{"compound": "In2Sn", "space_group": "P63/mmc", "method": "r2SCAN+SOC", "electronic DOS in a window of about ±0.2 eV centered on the Fermi energy [states/eV per atom]": 0.435}
{"compound": "LuCuCd", "space_group": "P63/mmc", "method": "HSE", "electronic DOS in a window of about ±0.2 eV centered on the Fermi energy [states/eV per atom]": 0.495, "Hill shear modulus [GPa]": 20.20, "isotropic Young's modulus in the Voigt–Reuss–Hill (VRH) scheme [GPa]": 55.16, "Poisson's ratio (Hill)": 0.365, "polycrystalline longitudinal sound velocity [km/s]": 3.175, "polycrystalline shear wave velocity [km/s]": 1.462}
{"compound": "Ag3PtSc4", "space_group": "P4/mmm, no. 123", "method": "HSE", "electronic DOS in a window of about ±0.2 eV centered on the Fermi energy [states/eV per atom]": 0.614}
{"compound": "Zr3Li", "space_group": "P63/mmc, no. 194", "method": "r²SCAN", "remark": "doubtful: the average over energy may be far from the value at the Fermi level itself, and can even change the other way", "electronic DOS in a window of about ±0.2 eV centered on the Fermi energy [states/eV per atom]": 1.223}
{"compound": "ε-InAu3", "system": "under biaxial strain of +1.5% in the (001) plane", "method": "HSE12s", "electronic DOS in a window of about ±0.2 eV centered on the Fermi energy [states/eV per atom]": 0.275, "mean in-plane stress σ_∥ (positive = tensile) [GPa]": 1.984}
{"compound": "AgLaSb", "space_group": "P63/mmc, no. 194", "method": "N12", "electronic DOS in a window of about ±0.2 eV centered on the Fermi energy [states/eV per atom]": 0.792}
{"compound": "Ga2NAs", "space_group": "P3m1, no. 156", "system": "under biaxial strain of -0.5% in the (0001) plane", "method": "r²SCAN", "electronic DOS in a window of about ±0.2 eV centered on the Fermi energy [states/eV per atom]": 0.112, "ħω_p (directional average) [eV]": 2.426, "bare in-plane plasma frequency ω_p,ab [eV]": 2.668, "bare c-axis plasma frequency ω_p,c [eV]": 1.851, "ρ_0λ averaged over transport directions [10⁻¹⁶ Ω m²]": 49.83, "bulk resistivity × MFP, basal plane [10⁻¹⁶ Ω m²]": 39.92}
{"compound": "GaIr2Ti", "space_group": "I4/mmm, no. 139", "method": "GGA-PBEsol", "electronic DOS in a window of about ±0.2 eV centered on the Fermi energy [states/eV per atom]": 0.254, "mean Fermi speed [10⁵ m/s]": 7.375, "Hill shear modulus [GPa]": 113.1, "isotropic Young's modulus in the Voigt–Reuss–Hill (VRH) scheme [GPa]": 295.7, "c11 [GPa]": 366.2, "c12 [GPa]": 204.6}
{"compound": "SnCoLa2", "space_group": "R3m, no. 160", "system": "under biaxial strain of +0.8% in the (11-20) plane", "method": "DFT-LDA", "electronic DOS in a window of about ±0.2 eV centered on the Fermi energy [states/eV per atom]": 0.927, "mean Fermi speed [10⁵ m/s]": 2.418, "E_strain [meV per atom]": 0.588, "mean in-plane stress σ_∥ (positive = tensile) [GPa]": 0.417}
{"compound": "Al4ZnIr5", "space_group": "P4/mmm, no. 123", "method": "HSE", "electronic DOS in a window of about ±0.2 eV centered on the Fermi energy [states/eV per atom]": 0.106}
{"compound": "AlCoIrTi", "space_group": "F-43m, no. 216", "system": "pressure: 16 GPa", "method": "PBEsol+SOC", "remark": "doubtful: the average over energy may be far from the value at the Fermi level itself, and can even change the other way", "electronic DOS in a window of about ±0.2 eV centered on the Fermi energy [states/eV per atom]": 0.426}
{"compound": "LaGa2", "space_group": "I41/amd", "method": "r²SCAN", "electronic DOS in a window of about ±0.2 eV centered on the Fermi energy [states/eV per atom]": 0.604, "ħω_p (directional average) [eV]": 3.864, "bare in-plane plasma frequency ω_p,ab [eV]": 3.900, "bare c-axis plasma frequency ω_p,c [eV]": 3.790, "ρ_0λ averaged over transport directions [10⁻¹⁶ Ω m²]": 16.72, "bulk resistivity × MFP, basal plane [10⁻¹⁶ Ω m²]": 16.60}
{"compound": "Cu2ZrHf", "space_group": "P4mm, no. 99", "method": "DFT-LDA", "electronic DOS in a window of about ±0.2 eV centered on the Fermi energy [states/eV per atom]": 0.546, "mean Fermi speed [10⁵ m/s]": 5.103}
{"compound": "ZnMg7", "space_group": "P-6m2, no. 187", "method": "GGA-PBEsol", "remark": "doubtful: the k-mesh, or the interpolation on it, may be too coarse", "electronic DOS in a window of about ±0.2 eV centered on the Fermi energy [states/eV per atom]": 0.317}
{"compound": "Al2GaIr", "space_group": "Cmcm, no. 63", "method": "BEEF-vdW", "electronic DOS in a window of about ±0.2 eV centered on the Fermi energy [states/eV per atom]": 0.268}
{"compound": "Pb3RhLa", "space_group": "I4mm, no. 107", "method": "DFT-LDA", "electronic DOS in a window of about ±0.2 eV centered on the Fermi energy [states/eV per atom]": 0.381}
{"compound": "GaB2Sb3", "space_group": "P3m1, no. 156", "method": "rMS-RPBEl", "electronic DOS in a window of about ±0.2 eV centered on the Fermi energy [states/eV per atom]": 0.098}
{"compound": "InZnAgCu", "space_group": "F-43m, no. 216", "method": "r2SCAN+SOC", "electronic DOS in a window of about ±0.2 eV centered on the Fermi energy [states/eV per atom]": 0.176}
{"compound": "Pd4YMg3", "space_group": "P4/mmm, no. 123", "method": "DFT-LDA", "electronic DOS in a window of about ±0.2 eV centered on the Fermi energy [states/eV per atom]": 0.354}
{"compound": "Ta3N", "space_group": "P-6m2", "method": "r2SCAN+SOC", "electronic DOS in a window of about ±0.2 eV centered on the Fermi energy [states/eV per atom]": 0.772, "mean Fermi speed [10⁵ m/s]": 3.549}
{"compound": "Al2GaPtCa", "space_group": "I4mm, no. 107", "method": "SCAN+rVV10", "electronic DOS in a window of about ±0.2 eV centered on the Fermi energy [states/eV per atom]": 0.387}
{"compound": "V4NbTi", "space_group": "F-43m, no. 216", "method": "DFT-LDA", "electronic DOS in a window of about ±0.2 eV centered on the Fermi energy [states/eV per atom]": 1.718}
{"compound": "Pd8TeS", "space_group": "P-4, no. 81", "method": "HSE12s", "electronic DOS in a window of about ±0.2 eV centered on the Fermi energy [states/eV per atom]": 0.337}
{"compound": "Au2V3", "space_group": "I4/mmm, no. 139", "method": "vdW-DF3-opt1", "electronic DOS in a window of about ±0.2 eV centered on the Fermi energy [states/eV per atom]": 0.753}
{"compound": "Ag2Au3", "space_group": "C2/m, no. 12", "system": "under biaxial strain of -1.2% in the (001) plane", "method": "DFT-LDA", "electronic DOS in a window of about ±0.2 eV centered on the Fermi energy [states/eV per atom]": 0.264}
{"compound": "Al2GaN2P", "space_group": "P3m1, no. 156", "system": "-2.25% [11-20] uniaxial strain", "method": "r2SCAN-L", "electronic DOS in a window of about ±0.2 eV centered on the Fermi energy [states/eV per atom]": 0.067}
{"compound": "TiSeTe", "space_group": "P63mc", "method": "r²SCAN", "electronic DOS in a window of about ±0.2 eV centered on the Fermi energy [states/eV per atom]": 0.388}
{"compound": "Ga2Cu4Y", "space_group": "I4/mmm, no. 139", "system": "with the lattice vectors of YCu4Al2", "method": "HSE", "electronic DOS in a window of about ±0.2 eV centered on the Fermi energy [states/eV per atom]": 0.251}
{"compound": "TiTe2", "space_group": "P63mc", "method": "r²SCAN", "electronic DOS in a window of about ±0.2 eV centered on the Fermi energy [states/eV per atom]": 0.436}
{"compound": "La2Ge2Se", "space_group": "R-3m", "system": "+0.75% shear strain between [0001] and [11-20]", "method": "r²SCAN", "electronic DOS in a window of about ±0.2 eV centered on the Fermi energy [states/eV per atom]": 0.350, "E_strain [meV per atom]": 0.202, "shear stress σ_s [GPa]": 0.332}
{"compound": "RbPI6", "space_group": "C2/m, no. 12", "method": "HSE", "electronic DOS in a window of about ±0.2 eV centered on the Fermi energy [states/eV per atom]": 0.239}
{"compound": "alpha′-Ag3In", "space_group": "Pm-3m", "system": "+2.25% shear strain between [001] and [110]", "method": "GGA-PBEsol", "electronic DOS in a window of about ±0.2 eV centered on the Fermi energy [states/eV per atom]": 0.295, "mean Fermi speed [10⁵ m/s]": 12.18, "shear stress σ_s [GPa]": 0.501}